Calculations on Hf₂Ta₂O₉ (P2/m) with DFT (r2SCAN) yield a magnetic moment of 0.00 μB per atom.
Calculations on sodium tin trichloride (R3c) with DFT (r2SCAN) yield a magnetic moment of 0.00 μB per atom.
Calculations on half-Heusler LuPdSb (F-43m) with DFT (r2SCAN) yield a magnetic moment of 0.00 μB per atom.
Calculations on Tl2Pb2O3 (I213) with DFT (r2SCAN) yield a magnetic moment of 0.00 μB per atom.